Relaxed structures from a DFT study of an O vacancy near the interface of amorphous SiO2 on β-Ga2O3(-201)

They can include metastable forms and reference structures, such as a clean host or a free molecule. Learned potentials proposed many of the starting structures, and made any amorphous part.

A periodic cell (Ga60O155Si33), relaxed in HSE06:
248
Lattice="10.5862 0 0 0.3246 10.5813 0 0 0 27.0751" pbc="T T T"
Ga 4.094 6.849 0.27
Ga 7.994 0.605 0.375
Ga 10.261 2.883 0.664
Ga 1.754 4.763 0.694
O 3.504 5.178 0.814
O 9.783 1.099 0.888
O 5.808 7.191 0.896
O 8.042 9.412 0.903
O 1.429 3.013 1.119
O 8.981 6.555 1.055
Ga 6.368 8.85 1.303
O 10.747 8.895 1.298
O 6.944 1.668 1.405
O 3.02 7.993 1.367
O 4.098 2.407 1.495
O 6.286 4.502 1.468
O 5.174 10.15 1.54
O 9.07 3.866 1.583
O 0.832 5.972 1.71
Ga 4.551 4.129 2.206
Ga 5.322 1.25 2.331
Ga 7.435 3.262 2.306
Ga 6.559 6.132 2.338
Ga 9.002 8.44 2.272
Ga 3.483 9.682 2.29
Ga 0.042 0.069 2.367
Ga 1.467 7.568 2.412
Ga 2.471 2.166 2.458
Ga 9.682 5.471 2.543
O 7.164 8.018 2.971
O 0.768 1.537 3.291
O 1.664 9.359 3.308
O 9.452 10.035 3.306
O 3.428 0.781 3.438
O 2.962 3.741 3.398
O 7.935 5.325 3.448
O 5.043 5.723 3.372
O 10.008 7.287 3.424
O 5.773 2.903 3.457
O 4.481 8.595 3.629
O 6.328 0.141 3.653
O 8.526 2.273 3.652
O 10.708 4.383 3.737
O 2.289 6.578 3.794
Ga 7.989 0.624 4.198
Ga 10.21 2.696 4.213
Ga 1.818 4.865 4.243
Ga 4.016 6.931 4.24
Ga 6.131 9.083 4.232
Ga 1.532 9.431 5.22
Ga 3.394 0.941 5.298
Ga 5.584 3.084 5.27
Ga 7.766 5.228 5.295
Ga 9.921 7.33 5.292
O 1.015 7.784 5.849
O 3.205 9.845 5.835
O 5.077 1.41 5.864
O 7.277 3.552 5.857
O 9.455 5.653 5.885
O 0.043 0.046 6.009
O 6.577 6.414 6.025
O 8.72 8.516 6.009
O 7.875 0.723 6.064
O 2.245 2.149 6.079
O 10.084 2.815 6.077
O 4.43 4.256 6.085
O 1.67 4.927 6.101
O 3.843 7.04 6.091
O 6.001 9.166 6.063
Ga 9.379 10.045 7.039
Ga 6.078 0.368 7.125
Ga 0.686 1.566 7.084
Ga 8.285 2.468 7.084
Ga 2.884 3.677 7.115
Ga 10.495 4.555 7.112
Ga 5.042 5.799 7.088
Ga 2.072 6.678 7.081
Ga 7.186 7.931 7.091
Ga 4.223 8.807 7.11
O 9.484 1.228 8.089
O 3.263 5.425 8.112
O 0.522 6.097 8.115
O 5.434 7.558 8.084
O 2.67 8.212 8.094
O 7.592 9.686 8.077
O 4.834 10.366 8.101
O 6.753 1.89 8.159
O 1.089 3.324 8.155
O 8.934 3.963 8.159
O 1.689 0.493 8.319
O 6.086 4.73 8.315
O 8.237 6.825 8.289
O 10.4 8.961 8.25
O 3.907 2.621 8.376
Ga 9.925 7.288 8.827
Ga 7.761 5.16 8.904
Ga 1.503 9.397 8.855
Ga 3.363 0.954 8.967
Ga 5.584 3.077 8.963
Ga 9.347 1.333 9.933
Ga 5.265 7.67 9.948
Ga 7.422 9.817 9.948
Ga 0.947 3.425 10.034
Ga 3.122 5.526 9.968
O 6.986 8.089 10.399
O 9.145 10.243 10.4
O 4.814 5.97 10.461
O 0.411 1.771 10.574
O 2.626 3.88 10.605
O 9.818 7.303 10.68
O 4.184 8.913 10.68
O 1.311 9.412 10.689
O 5.976 0.363 10.82
O 3.141 1.144 10.78
O 5.621 3.242 10.818
O 7.66 5.2 10.778
O 2.028 6.766 10.765
O 10.357 4.574 10.931
O 8.315 2.285 11.26
Ga 7.969 7.036 11.605
Ga 10.217 9.167 11.604
Ga 0.493 6.182 11.686
Ga 2.696 8.366 11.738
Ga 5.728 4.925 11.795
Ga 1.484 0.699 11.901
Ga 4.661 10.449 11.948
Ga 6.416 1.841 11.972
Ga 3.534 2.797 12.008
Ga 8.766 4.136 11.98
O 8.639 8.646 12.451
O 10.374 0.169 12.628
O 6.359 6.473 12.622
O 2.935 10.002 12.675
O 4.752 1.586 12.771
O 4.19 4.417 12.822
O 0.683 7.855 12.832
Ga 9.117 1.408 12.918
O 1.92 2.308 12.919
O 8.954 5.943 12.941
O 1.415 5.157 13.012
O 3.644 7.28 13.008
O 6.972 3.673 13.168
O 5.692 9.369 13.175
O 7.479 0.739 13.336
O 9.683 3.099 13.337
Ga 7.469 9.509 13.525
Ga 3.09 5.678 13.585
Ga 0.836 3.539 13.73
Ga 5.378 7.635 13.717
Si 8.395 6.566 14.413
O 7.377 7.846 14.514
Si 0.54 7.877 14.464
Si 6.975 3.853 14.822
O 0.841 9.378 14.946
O 9.76 7.212 15.037
O 1.646 6.858 15.065
O 7.774 5.245 15.152
O 0.741 4.185 15.44
O 4.837 7.247 15.408
O 7.645 2.543 15.525
O 5.481 3.95 15.482
O 9.253 0.398 15.644
O 3.139 5.152 15.63
Si 1.501 5.489 15.945
Si 0.478 10.432 16.11
O 1.143 1.129 16.326
Si 8.093 1.27 16.408
O 3.205 2.804 16.444
Si 4.17 4.09 16.397
Si 4.87 8.034 16.771
O 3.925 9.373 16.846
O 6.85 0.352 16.907
O 6.394 8.483 17.158
Si 2.114 1.995 17.323
O 0.961 5.912 17.378
O 0.512 9.529 17.435
O 8.879 1.726 17.731
O 4.501 4.58 17.908
O 4.265 7.143 18.001
Si 6.755 9.793 18.019
O 3.048 1.052 18.214
O 8.071 4.136 18.196
Si 3.821 10.106 18.298
O 1.295 2.914 18.38
O 9.155 6.406 18.704
Si 4.882 5.899 18.806
O 6.481 6.128 18.824
Si 10.775 6.254 18.76
O 5.369 10.123 18.845
Si 8.422 2.727 18.891
Si 1.004 9.191 18.937
O 7.997 9.535 19.035
Si 7.904 5.461 19.11
O 2.588 9.443 19.138
O 0.766 7.643 19.292
O 7.058 2.199 19.598
O 0.551 5.047 19.749
Si 0.608 3.435 19.764
O 10.564 10.082 19.829
O 9.695 2.837 19.871
O 4.309 5.851 20.315
Si 9.019 9.802 20.273
O 7.915 4.973 20.65
O 8.15 0.47 21.113
Si 6.966 1.549 21.092
O 1.352 3.063 21.125
O 9.11 8.577 21.328
O 5.543 0.835 21.358
O 3.348 10.241 21.742
Si 4.41 5.556 21.922
Si 7.328 4.35 22.03
O 3.555 2.273 22.076
O 7.361 2.733 22.112
Si 4.148 0.795 22.181
O 5.76 4.703 22.157
O 3.059 4.763 22.343
Si 2.363 3.306 22.355
O 0.904 8.79 22.536
Si 9.848 8.684 22.775
Si 2.195 9.753 22.84
O 4.538 6.85 22.884
O 8.3 4.936 23.169
O 1.253 0.565 23.341
O 9.353 10.051 23.513
O 9.323 7.381 23.581
O 4.472 0.55 23.743
O 1.59 3.049 23.777
O 3.072 9.134 24.04
Si 8.292 6.238 24.128
O 6.747 6.617 24.256
Si 5.244 7.185 24.334
Si 1.077 1.673 24.484
O 5.572 8.77 24.513
Si 4.409 9.857 24.646
Si 9.087 0.261 24.921
O 10.082 1.575 24.866
O 8.757 5.83 25.603
O 4.306 6.724 25.55
O 7.762 0.779 25.655
O 1.875 1.381 25.867
O 9.924 9.665 25.931
O 4.173 10.312 26.168
O 0.283 7.236 26.349
O 1.818 9.424 26.407
O 10.714 4.635 26.729
Si 0.402 8.796 26.724
Si 9.815 6.057 26.775
Si 2.405 0.14 26.852

A periodic cell (Ga120O311Si66, charge +2), relaxed in HSE06:
497
Lattice="10.9108 10.5813 0 -10.2616 10.5813 0 0 0 27.0751" pbc="T T T"
Ga 4.095 6.786 0.293
Ga -6.504 6.852 0.38
Ga -2.288 11.159 0.368
Ga 8.278 11.162 0.404
Ga -0.349 2.886 0.712
Ga 1.75 4.702 0.714
Ga -0.009 13.468 0.675
Ga 2.087 15.364 0.71
O -0.517 11.696 0.836
O -0.85 1.106 0.891
O 3.497 5.119 0.855
O 5.804 7.149 0.919
O -2.581 9.395 0.916
O 8.036 9.373 0.882
O 3.839 15.753 0.854
O -4.786 7.187 0.96
O 1.439 2.914 1.081
O -1.611 6.527 1.057
O 1.731 13.628 1.113
O -1.214 17.225 1.068
O 2.362 10.909 1.209
Ga 6.351 8.821 1.314
O 0.157 8.879 1.252
O 0.485 19.631 1.313
O 3.016 7.97 1.351
Ga -4.232 8.848 1.409
O -3.37 12.209 1.384
O 7.222 12.212 1.413
O -4.306 4.464 1.473
O -7.58 8 1.484
O -5.552 10.079 1.544
O 5.109 10.092 1.507
O -6.223 12.923 1.533
O 4.415 12.956 1.487
O -1.218 14.477 1.529
O -3.988 15.041 1.479
O -1.545 3.854 1.614
O 0.825 5.937 1.692
O 1.165 16.582 1.723
Ga -5.71 14.655 2.236
Ga 4.87 14.651 2.232
Ga -1.551 8.45 2.269
Ga 0.465 10.644 2.277
Ga -4.973 11.772 2.332
Ga 5.593 11.775 2.348
Ga -2.833 13.797 2.278
Ga 7.73 13.796 2.321
Ga -1.275 18.97 2.26
Ga -4.013 6.081 2.353
Ga 1.474 7.523 2.413
Ga 3.501 9.587 2.402
Ga 10.816 10.671 2.43
Ga 2.773 12.669 2.409
Ga -3.717 16.675 2.358
Ga -7.818 12.761 2.543
Ga -0.57 16.04 2.54
Ga -0.917 5.464 2.56
Ga -7.004 9.468 2.617
Ga 1.783 18.103 2.56
O -3.371 7.984 2.997
O 7.17 7.987 2.969
O -1.081 10.05 3.247
O 0.738 1.515 3.276
O 1.693 9.296 3.314
O 9.385 9.988 3.346
O 1.082 12.106 3.29
O 2.951 3.717 3.444
O 5.05 5.654 3.4
O -0.552 7.273 3.416
O -8.888 9.329 3.358
O 3.28 14.249 3.397
O -2.306 15.924 3.44
O 5.402 16.217 3.405
O -0.193 17.885 3.433
O -2.646 5.313 3.473
O -6.899 11.274 3.451
O 3.784 11.311 3.454
O -4.519 13.42 3.452
O 6.094 13.436 3.471
O -2.062 2.213 3.638
O -3.915 10.631 3.607
O 6.624 10.664 3.639
O -1.746 12.846 3.61
O 0.127 4.341 3.717
O 4.517 8.505 3.651
O 0.447 14.938 3.717
O 2.304 6.529 3.783
O -5.973 8.447 3.767
O 2.67 17.076 3.846
Ga -0.411 2.684 4.244
Ga -2.251 11.18 4.157
Ga 8.255 11.18 4.235
Ga -0.059 13.25 4.205
Ga 1.798 4.847 4.281
Ga 4.024 6.856 4.279
Ga -4.313 8.996 4.333
Ga 6.154 9.023 4.266
Ga 2.151 15.363 4.269
Ga -6.513 6.784 4.353
Ga 1.534 9.403 5.226
Ga -2.832 5.224 5.324
Ga -0.666 7.316 5.295
Ga -9.061 9.412 5.29
Ga -6.873 11.491 5.343
Ga 3.726 11.503 5.309
Ga -4.684 13.645 5.272
Ga 5.9 13.657 5.286
Ga -2.498 15.8 5.295
Ga -0.342 17.899 5.315
O 1.018 7.752 5.844
O -7.364 9.802 5.842
O 3.213 9.817 5.827
O -5.178 11.954 5.838
O -2.985 14.115 5.826
O -3.309 3.536 5.856
O -1.128 5.635 5.88
O 5.408 11.977 5.874
O -0.804 16.214 5.872
O 1.347 18.332 5.858
O 0.03 0.041 6.017
O -4.028 6.416 6.035
O 6.568 6.405 6.016
O -1.891 8.502 5.979
O 8.712 8.506 6.009
O 0.369 10.603 6.003
O -2.382 11.284 6.027
O -0.513 2.803 6.09
O 1.658 4.906 6.122
O 3.834 7.008 6.11
O 6.001 9.148 6.082
O -4.569 9.158 6.123
O 8.183 11.294 6.084
O -8.029 12.712 6.076
O 2.573 12.71 6.083
O -0.183 13.374 6.064
O -5.838 14.815 6.087
O 4.748 14.836 6.093
O 1.989 15.473 6.118
O -6.746 7.006 6.16
Ga -1.21 10.034 7.03
Ga 0.675 1.56 7.113
Ga -2.315 2.46 7.109
Ga 2.881 3.66 7.134
Ga -0.099 4.546 7.135
Ga 5.04 5.778 7.106
Ga 2.068 6.662 7.105
Ga -3.397 7.915 7.141
Ga 7.18 7.914 7.109
Ga 4.218 8.791 7.125
Ga 9.363 10.035 7.063
Ga -4.183 10.932 7.137
Ga 1.01 12.128 7.083
Ga -1.977 13.033 7.067
Ga 3.204 14.233 7.138
Ga 0.23 15.114 7.118
Ga 2.393 17.229 7.117
Ga -5.547 5.776 7.152
Ga -6.364 8.784 7.162
Ga 6.393 10.94 7.152
O -1.108 1.22 8.101
O 3.261 5.402 8.125
O 0.519 6.082 8.128
O -5.148 7.541 8.123
O 5.431 7.539 8.091
O -7.928 8.198 8.113
O 2.664 8.2 8.098
O -2.975 9.677 8.086
O 7.593 9.673 8.087
O -5.755 10.358 8.109
O 4.827 10.351 8.108
O -0.783 11.794 8.079
O -3.514 12.461 8.133
O -1.335 14.527 8.143
O 3.583 15.977 8.145
O 0.836 16.658 8.119
O 1.086 3.306 8.165
O -1.656 3.953 8.169
O -0.187 8.94 8.232
O 7.074 12.46 8.178
O 1.409 13.883 8.161
O 0.141 19.524 8.245
O -4.489 4.705 8.331
O -2.339 6.801 8.292
O -8.568 11.055 8.315
O 2.013 11.058 8.315
O -4.169 15.29 8.307
O -2.022 17.386 8.281
O -6.351 13.177 8.371
O 4.236 13.181 8.385
Ga -0.657 7.279 8.844
Ga -0.34 17.856 8.836
Ga -2.82 5.146 8.936
Ga -9.092 9.387 8.875
Ga 1.494 9.386 8.857
Ga -2.498 15.724 8.909
Ga -6.901 11.521 8.988
Ga 3.681 11.518 8.982
Ga -4.677 13.642 8.966
Ga 5.905 13.64 8.995
Ga -0.908 11.906 9.93
Ga -1.24 1.33 9.953
Ga 3.128 5.512 9.985
Ga -5.316 7.656 9.994
Ga 5.267 7.657 9.96
Ga -3.152 9.806 9.962
Ga 7.426 9.807 9.963
Ga 1.277 13.994 10.044
Ga 3.45 16.092 10.004
Ga 0.95 3.417 10.053
O -3.588 8.077 10.402
O 6.991 8.076 10.391
O -1.428 10.233 10.396
O 9.152 10.233 10.396
O -5.763 5.949 10.479
O 4.824 5.953 10.462
O 0.417 1.759 10.577
O 2.634 3.863 10.609
O 0.741 12.338 10.573
O 2.956 14.442 10.62
O -0.767 7.298 10.689
O -6.406 8.909 10.689
O 4.184 8.908 10.675
O 1.31 9.402 10.686
O -0.443 17.881 10.682
O 1.634 19.992 10.7
O -2.92 5.196 10.798
O 2.027 6.756 10.764
O -4.286 10.936 10.81
O 6.301 10.94 10.818
O -7.122 11.715 10.794
O 3.467 11.715 10.791
O -4.632 13.814 10.815
O 5.955 13.816 10.841
O -2.595 15.776 10.776
O 2.349 17.341 10.77
O -0.23 4.567 10.937
O 0.097 15.148 10.926
O -1.941 12.858 11.257
O 8.643 12.861 11.277
Ga -2.611 7.035 11.623
Ga -0.364 9.166 11.612
Ga -2.289 17.614 11.606
Ga -0.045 19.748 11.612
Ga 0.494 6.176 11.693
Ga -7.896 8.362 11.75
Ga 2.695 8.361 11.733
Ga 0.812 16.755 11.692
Ga -4.523 15.495 11.807
Ga 6.061 15.494 11.829
Ga -8.777 11.276 11.918
Ga 1.811 11.276 11.912
Ga -1.817 4.134 12.002
Ga -5.927 10.445 11.959
Ga 4.659 10.444 11.953
Ga -3.839 12.409 11.959
Ga 6.744 12.406 11.979
Ga -6.725 13.375 12.025
Ga 3.859 13.372 12.034
Ga -1.491 14.711 11.977
O 8.636 8.649 12.447
O -1.946 8.651 12.455
O -4.223 6.477 12.631
O 6.367 6.473 12.621
O 0.117 10.745 12.634
O 10.696 10.749 12.638
O -7.652 9.997 12.688
O 2.935 9.992 12.677
O 4.191 4.416 12.83
O 0.692 7.862 12.829
O -5.499 12.164 12.771
O 5.081 12.159 12.78
O 4.515 14.993 12.844
O 1.016 18.438 12.827
O 1.923 2.304 12.929
Ga -1.139 11.985 12.926
Ga 9.444 11.989 12.942
O 2.243 12.882 12.933
O -1.288 16.534 12.934
O 1.42 5.149 13.009
O -1.617 5.953 12.953
O -6.934 7.274 13.001
O 3.654 7.275 12.992
O 1.741 15.731 13.013
O -4.89 9.369 13.178
O 5.699 9.368 13.168
O -3.279 14.282 13.15
O 7.313 14.28 13.181
O -2.783 11.323 13.33
O 7.802 11.322 13.347
O -0.575 13.679 13.338
O -0.895 3.099 13.354
Ga -3.115 9.512 13.533
Ga 7.472 9.509 13.533
Ga 3.089 5.684 13.585
Ga 3.411 16.262 13.593
Ga 0.844 3.538 13.743
Ga -5.207 7.637 13.723
Ga 5.381 7.636 13.707
Ga 1.161 14.12 13.742
Si -2.17 6.585 14.425
Si -1.846 17.162 14.406
O -3.203 7.853 14.524
Si 0.56 7.891 14.461
O 7.388 7.851 14.516
Si 0.88 18.46 14.458
Si -3.583 3.881 14.836
Si -3.268 14.466 14.803
O 1.182 19.957 14.942
O 1.664 6.858 15.037
O -0.809 7.243 15.043
O 0.882 9.38 14.96
O 1.987 17.438 15.049
O -0.485 17.806 15.038
O -2.452 15.84 15.147
O -2.774 5.263 15.172
O -5.771 7.257 15.407
O 4.833 7.276 15.398
O 0.77 4.191 15.451
O -2.615 13.144 15.493
O 7.992 13.146 15.53
O -4.75 14.595 15.473
O 5.841 14.58 15.502
O 1.079 14.772 15.453
O -0.982 11.006 15.577
O 9.589 10.99 15.63
O 3.473 15.742 15.646
O 3.152 5.181 15.661
Si 1.511 5.51 15.947
Si 1.837 16.08 15.949
Si -10.083 10.461 16.073
Si 0.498 10.467 16.083
O 1.172 1.164 16.213
O 1.497 11.739 16.277
Si 4.204 4.122 16.39
Si -2.132 11.877 16.357
Si 8.444 11.872 16.407
O -6.976 13.382 16.377
O 3.595 13.372 16.399
Si 4.518 14.688 16.398
Si -5.742 8.049 16.765
Si 4.868 8.067 16.756
O -6.7 9.382 16.847
O 3.902 9.39 16.85
O -3.362 10.959 16.885
O 7.196 10.975 16.926
O -4.217 8.514 17.124
O 6.392 8.527 17.133
Si -8.127 12.614 17.21
Si 2.472 12.602 17.269
O 0.927 5.982 17.351
O 0.482 9.62 17.446
O 1.295 16.539 17.372
O 0.895 20.193 17.436
O -1.295 12.367 17.639
O -1.649 1.745 17.714
O 4.524 4.595 17.915
O 4.809 15.171 17.924
O -6.322 7.163 18.011
O 4.292 7.165 17.992
Si -3.829 9.82 17.972
Si 6.751 9.824 18.012
O 1.294 3.008 18.2
O -2.457 4.157 18.209
O -7.26 11.671 18.17
O 3.363 11.662 18.206
O -2.03 14.816 18.164
Si 3.805 10.132 18.296
Si -6.769 10.157 18.273
O 1.668 13.576 18.291
Si 0.173 6.313 18.743
O -1.449 6.447 18.733
O -1.056 17.093 18.748
Si -5.718 5.913 18.813
Si 4.931 5.929 18.783
O -4.116 6.117 18.84
O 5.359 10.143 18.836
O -5.213 10.186 18.795
Si -1.715 13.377 18.798
O -3.729 16.722 18.776
Si 0.559 16.893 18.766
Si -2.088 2.742 18.882
Si 0.968 9.259 18.942
Si 1.36 19.833 18.934
O -2.6 9.52 18.99
O 7.996 9.548 19.032
Si -2.681 5.473 19.122
O 2.558 9.494 19.145
Si -2.291 16.11 19.101
O -7.971 9.518 19.188
O 0.736 7.704 19.282
O 1.16 18.279 19.289
O -3.099 12.869 19.469
Si 0.684 3.485 19.623
O 7.458 12.787 19.58
O 0.571 5.09 19.71
Si 1.01 14.056 19.697
O 0.923 15.669 19.743
O -0.792 2.849 19.848
O -0.479 13.433 19.825
O 0.31 20.707 19.83
O -0.079 10.126 19.852
O 4.398 5.931 20.313
Si -1.63 9.806 20.258
Si 9.023 9.819 20.258
O 4.609 16.473 20.33
O -2.31 15.63 20.65
O -2.682 4.972 20.663
O 1.635 3.076 20.851
Si -3.313 12.25 20.943
O -4.883 11.817 21.033
O 1.798 13.622 21.015
O -2.312 11.011 21.083
O 8.425 11.023 21.138
Si 7.272 12.14 21.06
O -1.518 8.571 21.303
O 5.801 11.502 21.265
O -1.073 19.157 21.293
O 3.294 10.292 21.738
O -7.189 10.355 21.776
Si 4.473 5.641 21.914
Si 4.689 16.149 21.927
Si -3.302 4.352 22.025
O -2.873 13.364 22.02
Si -2.898 14.983 22.015
Si -6.059 11.552 22.076
O 7.642 13.317 22.101
Si 2.33 3.452 22.247
Si 4.467 11.379 22.177
O -4.468 15.33 22.171
O 6.048 15.316 22.165
O 3.093 4.856 22.281
O 3.859 12.852 22.29
Si 2.651 13.895 22.35
O 3.342 15.355 22.352
O -6.827 12.884 22.483
O 0.855 8.788 22.552
O 1.298 19.453 22.61
Si -8.492 10.036 22.711
Si -0.796 8.659 22.755
Si 2.145 9.771 22.825
Si -0.389 19.259 22.753
O -6.128 6.844 22.947
O 4.589 6.9 22.928
O -9.296 11.398 22.907
O -2.365 4.931 23.195
O -1.952 15.525 23.203
O 1.491 11.148 23.326
O -5.286 11.105 23.434
O 1.229 3.329 23.469
O -1.344 10.009 23.481
O 9.284 9.992 23.5
O -0.846 17.931 23.533
O -1.34 7.366 23.574
O 4.947 10.997 23.668
O 1.721 13.673 23.687
O 3.058 9.167 24.011
Si 0.726 1.922 24.062
Si -1.922 16.849 24.134
Si -2.351 6.222 24.158
O -7.613 9.856 24.198
O 6.808 6.706 24.255
O -3.902 6.61 24.355
Si -5.414 7.14 24.393
Si 5.266 7.156 24.413
Si 1.196 12.303 24.386
O -5.106 8.75 24.49
Si -5.844 10.112 24.512
O -0.782 1.724 24.575
Si 4.386 9.868 24.656
O -0.382 12.168 24.739
O 5.487 8.726 24.789
Si 9.358 10.866 24.849
Si -1.299 10.806 24.879
O -8.606 12.054 25.355
O -1.849 5.787 25.611
O 4.34 6.552 25.577
O -6.375 6.819 25.629
O -2.633 11.258 25.646
O -1.428 16.552 25.622
Si -7.892 10.679 25.707
O 8.053 11.212 25.68
O 1.932 12.036 25.82
O 0.022 20.481 25.791
O -0.707 9.671 25.901
O -6.289 10.765 25.927
O 4.029 10.521 26.094
O 0.241 7.208 26.314
O 1.763 9.394 26.306
O 0.69 18 26.388
O 0.114 4.589 26.741
Si 0.349 8.768 26.678
O -8.586 9.658 26.699
Si 2.536 10.771 26.651
O 0.514 15.342 26.706
Si -0.787 6.02 26.782
Si -0.351 16.765 26.785
Si 0.832 19.549 26.79
